Task: estimate the AM05 result for a neutral Cr interstitial in K3CrH6 (Fm-3m) (40-atom cell, from the pure elements) (remark: doubtful: it includes the strain energy of another functional's geometry).
Answer: formation energy 3.90 eV

Task: estimate the HSE06 result for the Mg2ScZn(1 0 0) surface (No. 139) (4.5 Å thick).
Answer: calculated band gap 0.00 eV

Q: What does PET-OMat-S (machine-learned potential) give for MoW3Co2Ni8Cu2 (I4/mmm)?
A: The bulk modulus is 225 GPa.

Q: What does rev-vdW-DF2 give for the CsRbPtC2(11-20) surface (No. 156) (11.0 Å thick)?
A: The ionization potential is 2.16 eV.

Q: What does PBEsol give for a neutral Al-on-W antisite defect (AlW) in WCrFeAl (No. 216) (32-atom supercell, referenced to the pure elements)?
A: The formation energy is -0.35 eV.

Task: estimate the r2SCAN result for a neutral S-on-Se antisite defect (SSe) (site 3 of 3) in Pt3TeS2Se3 (No. 8) (27-atom host supercell).
Answer: density of states within about 0.4 eV of the Fermi level 0.180 states/eV per atom

Task: estimate the TPSS result for the InAl2N3(1 0 0) surface (No. 44) (9.6 Å thick).
Answer: ionization potential 5.26 eV

Q: What does BEEF-vdW give for a slab model of the (10-10) surface of Ti2Rh3Cu (≈7-Å-thick layer, film plane {211} in the underlying cubic frame, outermost Cu exchanged for Ag)?
A: The density of states within about 0.2 eV of the Fermi level is 0.859 states/eV per atom.